Computed values

Crystal, Space group, System, Method, Remark, Result
Te2O2SeS, Pm, "+2% biaxial strain in the (001) plane, other dimensions held", DFT (LDA), -, hole mass (harmonic mean over directions) 0.894 m_e
SnGe4Si7, P3m1, -, TASK, doubtful: the gap is so narrow that the bands may be inverted, hole mass (harmonic mean over directions) 0.204 m_e
H5PCl2, Imm2, -, HSE06+D3(BJ), doubtful, hole mass (harmonic mean over directions) 8.212 m_e
zinc-blende magnesium selenide, F-43m, -, DFT (r2SCAN), -, hole mass (harmonic mean over directions) 0.571 m_e
Cs2SrF4, I4/mmm, -, DFT (r2SCAN), doubtful, hole mass (harmonic mean over directions) 4.807 m_e
pyrite-type SiN2, -, "+2.4% biaxial strain in the (001) plane, other dimensions held", DFT (LDA), doubtful, hole mass (harmonic mean over directions) 0.723 m_e
K2Li2HfTe4, C2/m, -, MGGAC, doubtful, hole mass (harmonic mean over directions) 0.515 m_e
Cd2SeO, P-4m2, -, HISS, doubtful, hole mass (harmonic mean over directions) 0.765 m_e
KRb2Ag3O6, C2/m, -, DFT (r2SCAN), doubtful, hole mass (harmonic mean over directions) 1.683 m_e
AuBiO2, P63/mmc, -, TASK, -, hole mass (harmonic mean over directions) 1.379 m_e
CrInO4, P-3m1, on the lattice of MoInO4, DFT-PBEsol, doubtful, hole mass (harmonic mean over directions) 4.421 m_e
lithium zinc orthogermanate (Li2ZnGeO4), I-42m, -, DFT (r2SCAN), -, hole mass (harmonic mean over directions) 1.666 m_e
C34H44, P-1, at 3 GPa, r²SCAN+rVV10, doubtful, hole mass (harmonic mean over directions) 3.763 m_e
CoI3, C2/m, -1.6% uniaxial strain along [010], r²SCAN+rVV10, doubtful, hole mass (harmonic mean over directions) 0.806 m_e
LaInS2, R-3m, -1.5% biaxial strain in the (0001) plane, DFT (r2SCAN), -, "hole mass (harmonic mean over directions) 0.391 m_e; energy relative to the unstrained cell 3.213 meV/atom; mean in-plane stress, positive in tension -1.159 GPa"
CsOsF6, R-3m, -, DFT-PBEsol, doubtful, hole mass (harmonic mean over directions) 8.902 m_e
elpasolite Cs2NaYbCl6, -, -1.2% biaxial strain in the (001) plane, rSCAN, doubtful, hole mass (harmonic mean over directions) 1.780 m_e
caesium iodate (CsIO3), R3m, -2.4% biaxial strain in the (0001) plane, DFT-PBEsol, doubtful: two programs disagree under PBEsol, hole mass (harmonic mean over directions) 0.556 m_e
ZrTi3O8, Pm, +2.4% uniaxial strain along [010], WC, -, hole mass (harmonic mean over directions) 1.453 m_e
Sr4Hf3O10, I4/mmm, +1% biaxial strain in the (110) plane, DFT (r2SCAN), -, "hole mass (harmonic mean over directions) 1.388 m_e; energy relative to the unstrained cell 2.433 meV/atom; mean in-plane stress, positive in tension 2.849 GPa"
Ge4SeTe3, Cm, -1.2% biaxial strain in the (001) plane, DFT-PBEsol, doubtful: the gap is so narrow that the bands may be inverted, hole mass (harmonic mean over directions) 0.063 m_e
Mn2GeBr6, C2/m, -, HISS, -, hole mass (harmonic mean over directions) 1.026 m_e; largest spin moment on one atom 4.691 μB
carbon dioxide (CO2), P42/mnm, at 1 GPa, rVV10, doubtful: two programs disagree under rVV10, hole mass (harmonic mean over directions) 2.700 m_e
RbGaAsH, P63mc, -, DFT (r2SCAN), -, hole mass (harmonic mean over directions) 0.211 m_e; shear modulus (Hill average) 25.11 GPa; Young's modulus (Hill average) 61.28 GPa; elastic constant C11 81.93 GPa; elastic constant C12 27.17 GPa
beta-magnesium pyrovanadate, -, -, DFT (r2SCAN), doubtful, hole mass (harmonic mean over directions) 2.515 m_e
CdZn6Se7, R3m, -, mBJ, -, hole mass (harmonic mean over directions) 0.622 m_e
CsIF2, R-3m, -, DFT-PBEsol, -, hole mass (harmonic mean over directions) 1.894 m_e; elastic constant C11 18.52 GPa; elastic constant C12 10.78 GPa; elastic constant C13 10.97 GPa; elastic constant C33 15.56 GPa
strontium nickelate (SrNiO3), P63mc, -2.25% biaxial strain in the (11-20) plane, DFT-PBEsol, doubtful, hole mass (harmonic mean over directions) 3.637 m_e
In3AlO6, Cmc21, -, DFT-PBEsol, doubtful, hole mass (harmonic mean over directions) 1.760 m_e
Ag2CdSiSe4, Pmn21, -, DFT (LDA), doubtful: the gap is so narrow that the bands may be inverted, hole mass (harmonic mean over directions) 0.678 m_e
CaMg2P2, I4/mmm, -, DFT (LDA), -, hole mass (harmonic mean over directions) 0.439 m_e
Cs2PbF2Br4, I4/mmm, on the lattice of Cs2PbF2Cl4, DFT (r2SCAN), doubtful, hole mass (harmonic mean over directions) 0.863 m_e